[DFT (r2SCAN)] Hf5B2CTe2 (R-3m): E_form = -0.82 eV atom⁻¹
[DFT (r2SCAN)] LiSiB (P6_3mc): E_form = -0.11 eV atom⁻¹
[DFT (r2SCAN)] Sm5YN4 (R-3m): E_form = -1.39 eV atom⁻¹
[r2SCAN+rVV10] ScMgPt2 (P4/mmm): E_form = -1.11 eV atom⁻¹
[DFT (r2SCAN)] Zn4CoS5 (I-4): E_form = -0.87 eV atom⁻¹
[DFT (r2SCAN)] Pa2Fe3Co (R-3m): E_form = -0.06 eV atom⁻¹
[DFT (r2SCAN)] Sr3Cd2O5 (R-3m): E_form = -2.28 eV atom⁻¹
[hybrid DFT (HSE06)] Y3BiO6 (R-3): E_form = -2.98 eV atom⁻¹